First-principles data

Crystal, System, Method, Remark, Result
amorphous In-Ga-Zn-O (In:Ga:Zn = 1:3:6), "Ga atom (bonded to 4 O; 3.88 Å from the defect) at an O vacancy holding one H (charge +1; as H on metal; the missing O was bonded to 1 In and 2 Zn; nearest metals Zn at 1.9 Å, In at 2.1 Å, Zn at 2.4 Å, Zn at 3.0 Å and Zn at 3.0 Å)", HSE06 on r2SCAN geometries, such values missed their lab check; a learned potential made the glass, nuclear quadrupole coupling constant C_Q of ⁷¹Ga 27.0 MHz
a-GaZnO (Ga:Zn = 5:1), "Ga atom (bonded to 4 O; 3.06 Å from the defect) at interstitial H (charge +1; as a hydroxyl; nearest metals Ga at 2.4 Å, Zn at 2.4 Å, Ga at 2.6 Å, Ga at 3.1 Å and Ga at 3.2 Å)", LAK on r2SCAN geometries, such values missed their lab check; a learned potential made the glass, nuclear quadrupole coupling constant C_Q of ⁷¹Ga 22.5 MHz
amorphous In-Ga-Zn-O (In:Ga:Zn = 1:2:1), "Ga atom (bonded to 4 O; 3.84 Å from the defect) at interstitial H (charge -1; as H on metal; nearest metals Zn at 1.6 Å, In at 1.9 Å, Ga at 2.8 Å, In at 2.9 Å and In at 2.9 Å)", r2SCAN, such values missed their lab check; a learned potential made the glass; usually not the lowest form at this charge, nuclear quadrupole coupling constant C_Q of ⁷¹Ga 18.3 MHz; electric-field-gradient (EFG) asymmetry η 0.48
amorphous Ga2O3, "Ga atom (bonded to 4 O at 1.86 to 1.88 Å), quenched sample no. 2, free of defects", r2SCAN with semicore states, such values missed their lab check; a learned potential made the glass, nuclear quadrupole coupling constant C_Q of ⁷¹Ga 6.1 MHz
amorphous In-Ga-Zn-O (In:Ga:Zn = 1:1:2), "Ga atom (bonded to 4 O at 1.78 to 1.90 Å), quenched sample no. 1, free of defects", LAK on r2SCAN geometries, such values missed their lab check; a learned potential made the glass, nuclear quadrupole coupling constant C_Q of ⁷¹Ga -22.9 MHz
a-InGaZnO4 (cooling rate 270 K/ps), "Ga atom (bonded to 4 O; 3.93 Å from the defect) at interstitial H (charge -1; as a hydroxyl; nearest metals Ga at 2.5 Å, Ga at 2.6 Å, Zn at 2.6 Å, Ga at 2.8 Å and Zn at 2.9 Å)", LAK on r2SCAN geometries, "such values missed their lab check; a learned potential made the glass; it may ionize in a larger cell; metals trap two of the electrons, and in HSE06 such forms are almost never as stable as charge +1", nuclear quadrupole coupling constant C_Q of ⁷¹Ga 23.1 MHz
amorphous In-Ga-Zn-O (In:Ga:Zn = 2:2:1), "Ga atom (bonded to 4 O at 1.82 to 1.86 Å), quenched sample no. 1, free of defects", r2SCAN with semicore states, such values missed their lab check; a learned potential made the glass, nuclear quadrupole coupling constant C_Q of ⁷¹Ga -15.7 MHz
amorphous In-Ga oxide (In:Ga = 1:5), "Ga atom (bonded to 5 O; to 4 O without the defect; 2.60 Å from the defect) at interstitial H (charge -1; as a hydroxyl; nearest metals Ga at 2.6 Å, Ga at 2.6 Å, Ga at 2.7 Å, Ga at 2.8 Å and Ga at 2.8 Å)", LAK on r2SCAN geometries, "such values missed their lab check; a learned potential made the glass; metals trap two of the electrons, and in HSE06 such forms are almost never as stable as charge +1; includes a lasting rearrangement of the glass", nuclear quadrupole coupling constant C_Q of ⁷¹Ga -12.4 MHz
a-GaZnO (Ga:Zn = 2:1), "Ga atom (bonded to 4 O; 3.04 Å from the defect) at an O vacancy holding one H (charge -1; as H on metal; the missing O was bonded to 2 Ga and 1 Zn; nearest metals Ga at 1.3 Å, Ga at 2.0 Å, Zn at 2.1 Å, Ga at 3.1 Å and Ga at 3.3 Å)", LAK on r2SCAN geometries, "such values missed their lab check; a learned potential made the glass; metals trap two of the electrons, and in HSE06 such forms are almost never as stable as charge +1", nuclear quadrupole coupling constant C_Q of ⁷¹Ga -14.2 MHz
amorphous In-Ga-Zn-O (In:Ga:Zn = 1:3:2), "Ga atom (neighbours O at 1.86, 1.93, 1.96 and 2.06 Å; H at 1.76 and 2.15 Å; nearest metal Zn at 2.86 Å; 1.76 Å from the defect) at an O vacancy holding two H (charge 0; as two H on metals; the missing O was bonded to 2 In and 1 Ga; nearest metals In at 1.8 Å, Ga at 1.8 Å, In at 2.3 Å, Ga at 3.1 Å and Ga at 3.2 Å)", LAK on r2SCAN geometries, such values missed their lab check; a learned potential made the glass, nuclear quadrupole coupling constant C_Q of ⁷¹Ga -8.1 MHz; electric-field-gradient (EFG) asymmetry η 0.50
amorphous In-Ga-Zn-O (In:Ga:Zn = 4:2:3), "Ga atom (bonded to 4 O; 2.77 Å from the defect) at interstitial H (charge -1; as H on metal; nearest metals In at 1.8 Å, Zn at 1.8 Å, Ga at 2.8 Å, In at 2.9 Å and Zn at 3.0 Å)", LAK on r2SCAN geometries, such values missed their lab check; a learned potential made the glass; usually not the lowest form at this charge, nuclear quadrupole coupling constant C_Q of ⁷¹Ga -23.3 MHz
a-GaZnO (Ga:Zn = 1:5), "Ga atom (bonded to 4 O; 3.99 Å from the defect) at an O vacancy holding two H (charge 0; as two H on metals; the missing O was bonded to 2 Ga and 1 Zn; nearest metals Ga at 1.7 Å, Zn at 1.9 Å, Ga at 2.9 Å, Zn at 3.4 Å and Zn at 3.6 Å)", r2SCAN, such values missed their lab check; a learned potential made the glass; includes a lasting rearrangement of the glass, nuclear quadrupole coupling constant C_Q of ⁷¹Ga 21.0 MHz; electric-field-gradient (EFG) asymmetry η 0.84
a-GaZnO (Ga:Zn = 1:2), "Ga atom (bonded to 4 O; 3.66 Å from the defect) at an O vacancy holding one H (charge +1; as H on metal; the missing O was bonded to 2 Ga and 2 Zn; nearest metals Ga at 1.7 Å, Zn at 2.5 Å, Zn at 2.7 Å, Zn at 3.4 Å and Ga at 3.6 Å)", LAK on r2SCAN geometries, such values missed their lab check; a learned potential made the glass; includes a lasting rearrangement of the glass, nuclear quadrupole coupling constant C_Q of ⁷¹Ga 29.7 MHz
amorphous In-Ga-Zn-O (In:Ga:Zn = 2:1:2), "Ga atom (bonded to 4 O; 3.93 Å from the defect) at an O vacancy holding one H (charge -1; as H on metal; the missing O was bonded to 2 In and 2 Zn; nearest metals Zn at 2.0 Å, In at 2.1 Å, In at 2.3 Å, Zn at 2.4 Å and Ga at 2.7 Å)", HSE06 on r2SCAN geometries, "such values missed their lab check; a learned potential made the glass; it may ionize in a larger cell; metals trap two of the electrons, and in HSE06 such forms are almost never as stable as charge +1; the sign means little, as η is near 1", nuclear quadrupole coupling constant C_Q of ⁷¹Ga 9.8 MHz
amorphous Ga-Zn oxide (Ga:Zn = 1:1), "Ga atom (bonded to 4 O at 1.83 to 1.85 Å), defect-free, quenched sample 1", LAK on r2SCAN geometries, such values missed their lab check; a learned potential made the glass, nuclear quadrupole coupling constant C_Q of ⁷¹Ga -16.4 MHz
amorphous In-Ga-Zn-O (In:Ga:Zn = 4:1:1), "Ga atom (bonded to 5 O at 1.88 to 2.11 Å), quenched sample no. 3, free of defects", r2SCAN, "such values missed their lab check; a learned potential made the glass; the sign means little, as η is near 1", nuclear quadrupole coupling constant C_Q of ⁷¹Ga -6.3 MHz; electric-field-gradient (EFG) asymmetry η 0.93
amorphous In-Ga-Zn-O (In:Ga:Zn = 3:1:1), "Ga atom (bonded to 4 O; 3.08 Å from the defect) at an O vacancy (charge +2; the missing O was bonded to 2 In and 1 Zn; nearest metals In at 2.6 Å, In at 2.6 Å, Zn at 2.9 Å, Ga at 3.1 Å and In at 3.5 Å)", LAK on r2SCAN geometries, such values missed their lab check; a learned potential made the glass; includes a lasting rearrangement of the glass, nuclear quadrupole coupling constant C_Q of ⁷¹Ga -15.9 MHz
a-InGaO (In:Ga = 1:1), "Ga atom (bonded to 5 O; 3.88 Å from the defect) at an O vacancy (charge +2; the missing O was bonded to 1 In and 2 Ga; nearest metals Ga at 1.8 Å, In at 2.3 Å, Ga at 2.7 Å, Ga at 2.8 Å and In at 3.2 Å)", HSE06 on r2SCAN geometries, such values missed their lab check; a learned potential made the glass; includes a lasting rearrangement of the glass, nuclear quadrupole coupling constant C_Q of ⁷¹Ga -11.3 MHz
amorphous In-Ga oxide (In:Ga = 1:2), "Ga atom (bonded to 6 O at 1.89 to 2.28 Å), defect-free, quenched sample 2", r2SCAN with semicore states, "such values missed their lab check; a learned potential made the glass; the sign means little, as η is near 1", nuclear quadrupole coupling constant C_Q of ⁷¹Ga -13.9 MHz
amorphous In-Ga-Zn oxide (In:Ga:Zn = 2:1:1), "Ga atom (bonded to 4 O; 3.47 Å from the defect) at interstitial H (charge +1; as a hydroxyl; nearest metals In at 2.7 Å, In at 2.7 Å, In at 2.8 Å, In at 3.2 Å and Ga at 3.4 Å)", LAK on r2SCAN geometries, such values missed their lab check; a learned potential made the glass, nuclear quadrupole coupling constant C_Q of ⁷¹Ga 19.9 MHz
amorphous In-Ga-Zn oxide (In:Ga:Zn = 5:1:6), "Ga atom (bonded to 4 O; 3.98 Å from the defect) at an O vacancy holding two H (charge +2; as one H on metal and a hydroxyl; the missing O was bonded to 2 In and 1 Ga; nearest metals Ga at 1.7 Å, In at 2.1 Å, Zn at 3.2 Å, In at 3.3 Å and Zn at 3.4 Å)", HSE06 on r2SCAN geometries, such values missed their lab check; a learned potential made the glass, nuclear quadrupole coupling constant C_Q of ⁷¹Ga -13.3 MHz
amorphous In-Ga-Zn-O (In:Ga:Zn = 2:3:1), "Ga atom (bonded to 5 O; 2.76 Å from the defect) at an O vacancy holding one H (charge +1; as H on metal; the missing O was bonded to 1 In and 2 Ga; nearest metals Ga at 1.7 Å, In at 2.0 Å, Ga at 2.8 Å, Ga at 2.9 Å and Ga at 3.3 Å)", r2SCAN, such values missed their lab check; a learned potential made the glass, nuclear quadrupole coupling constant C_Q of ⁷¹Ga -16.5 MHz; electric-field-gradient (EFG) asymmetry η 0.75
amorphous In-Ga-Zn-O (In:Ga:Zn = 1:4:1), "Ga atom (bonded to 4 O at 1.84 to 1.88 Å), quenched sample no. 1, free of defects", r2SCAN, such values missed their lab check; a learned potential made the glass, nuclear quadrupole coupling constant C_Q of ⁷¹Ga 8.3 MHz; electric-field-gradient (EFG) asymmetry η 0.70